formula & space group & system & theory & remark & result & lab value \\
\hline
rhombohedral Nb$_2$GeSe$_2$ & R$\bar{3}$m, #166 & ε_[1$\bar{1}$00] = -1.2%, uniaxial & OFR2 & - & mean density of states in a window of roughly ±0.2 eV centred on E$_F$ 0.532 states/eV per atom & - \\
Co3Ni3Cu & Cm & - & r²SCAN & - & mean density of states in a window of roughly ±0.2 eV centred on E$_F$ 0.881 states/eV per atom; spin polarisation near the Fermi level -68.57 %; largest local magnetic moment (spin contribution) 1.973 Bohr magnetons & - \\
o-hafnium(IV) oxide & Pca2$_1$, #29 & ε_[001] = -0.75%, uniaxial & GGA-PBEsol & - & calculated electronic band gap 4.36 eV & unstrained HfO2 (phase not stated): band gap 5.8 eV (approximate value) \\
monoclinic CoAgNi$_6$ intermetallic & P2/m, #10 & - & r²SCAN & - & mean density of states in a window of roughly ±0.2 eV centred on E$_F$ 1.078 states/eV per atom; spin polarisation near the Fermi level -72.44 %; largest local magnetic moment (spin contribution) 1.952 Bohr magnetons & - \\
hexagonal TiCo$_7$ intermetallic & P$\bar{6}$m2, #187 & - & EAM (force field) & - & bulk elastic modulus 171 GPa & - \\
Ag3Pd3Sn2 & R3m & +6.75% shear strain between [0001] and [1-100] & GGA-PBEsol & - & mean density of states in a window of roughly ±0.2 eV centred on E$_F$ 0.324 states/eV per atom; strain energy per atom 5.669 meV/atom; shearing stress 1.608 GPa & - \\
tetragonal Sr$_2$Pt$_3$LiSb$_4$ (strontium platinum lithium antimonide) & P$\bar{4}$m2, #115 & - & r²SCAN & - & calculated density 8.825 g/cm^3; avg. NN distance r$_{NN}$ 2.849 Å; unit cell dimension a 4.649 Å; c-axis length 10.92 Å; average of the 4 shortest interatomic distances from the Li site 2.740 Å & - \\
tetragonal IrCo$_2$Pt$_2$ intermetallic & P4/n, #85 & lattice fixed to that of IrCo$_2$Ni$_2$ & BEEF-vdW & - & net magnetic moment μ 0.60 μB/atom & - \\
orthorhombic LuSe$_5$ (lutetium selenide) & Cmcm, #63 & - & rev-vdW-DF2 & - & average volume per atom 26.6 Å³ per atom & - \\
Zn2Si2As3Sb & C2 & - & SevenNet-0 (machine-learned potential) & - & modulus of rigidity (Hill average) 16.54 GPa; Young's modulus E in the Hill approximation 45.57 GPa; Poisson's ratio (Voigt–Reuss–Hill average) 0.378; polycrystalline longitudinal sound velocity 4.238 km s⁻¹; polycrystalline shear wave velocity 1.879 km s⁻¹; elastic-constant Debye temperature T$_D$ 220.0 K & - \\
CuAu-ordered In$_{0.5}$Ga$_{0.5}$Sb & - & - & SevenNet-l3i5 (machine-learned potential) & - & average volume per atom 33.1 Å³ per atom & - \\
3R-tantalum(IV) selenide & - & at 2 GPa & r2SCAN+D3(BJ) & - & mean density of states in a window of roughly ±0.2 eV centred on E$_F$ 0.751 states/eV per atom; average band velocity magnitude at E$_F$ 2.836 10⁵ m/s & - \\
orthorhombic Sr$_2$Ni$_2$Al intermetallic & Immm, #71 & - & BEEF-vdW & - & heat of formation -0.23 eV atom⁻¹ & - \\
CoGaAl & P42/mmc & - & r²SCAN & - & second-order elastic constant C$_{33}$ 340.0 GPa; second-order elastic constant C$_{44}$ 66.99 GPa; Poisson's ratio (Voigt–Reuss–Hill average) 0.256; polycrystalline longitudinal sound velocity 6.399 km s⁻¹; polycrystalline shear wave velocity 3.667 km s⁻¹; elastic-constant Debye temperature T$_D$ 497.0 K & - \\
Zr2Co2Sn & P4/mbm & +1.5% uniaxial strain along [001] & BEEF-vdW & - & average volume per atom 17.2 Å³ per atom & - \\
TaAs & I41md & -2% uniaxial strain along [100] & HSE & - & average volume per atom 17.1 Å³ per atom & - \\
In2F3 & C2/m & +0.75% biaxial strain in the (001) plane & HSE & - & longest F bond length in the first coordination shell 2.910 Å; (001) out-of-plane strain -0.885 % & - \\
ScAu4Sn & F-43m & - & r²SCAN & - & mean density of states in a window of roughly ±0.2 eV centred on E$_F$ 0.516 states/eV per atom & - \\
CO2 & Pbcn & - & HSE06+D3 & - & lowest Γ-point phonon frequency excluding acoustic modes (imaginary reported as negative) 22.58 1/cm & - \\
monoclinic Ga$_7$P$_2$As$_3$Sb$_2$ & Cm, #8 & at 0.5 GPa & GGA-PBEsol & doubtful: the gap is so narrow that the bands may be crossed or inverted & calculated E$_g$ (direct) 0.152 eV & - \\
Sr2PI & R-3m & - & GGA-PBEsol & - & directional harmonic mean hole mass ⟨1/m$_h$*⟩⁻¹ 0.687 m_0; modulus of rigidity (Hill average) 19.53 GPa; Young's modulus E in the Hill approximation 48.62 GPa; second-order elastic constant C$_{11}$ 63.83 GPa; second-order elastic constant C$_{12}$ 18.05 GPa & - \\
tetragonal Pb$_5$Ge$_3$O$_8$ & I4mm, #107 & - & GGA-PBEsol & - & energy at which optical absorption first reaches 10 per micrometre 2.185 eV; 589 nm reflectivity 29.85 %; n at 589 nm 3.354; k (589 nm) 0.409; n at 193 nm 1.809; k (193 nm) 1.625 & - \\
cubic Bi$_{12}$TiO$_{20}$ (bismuth titanium oxide) & I23, #197 & - & MS1 & doubtful: it includes the strain energy of another functional's geometry & heat of formation -1.34 eV atom⁻¹ & - \\
hexagonal TiW$_2$AlC$_2$ (titanium tungsten aluminum carbide) & P6$_3$/mmc, #194 & (0001) biaxial strain, ε$_∥$ = +3%, ε$_⊥$ = 0 & SCAN+rVV10 & - & mean density of states in a window of roughly ±0.4 eV centred on E$_F$ 0.451 states/eV per atom & - \\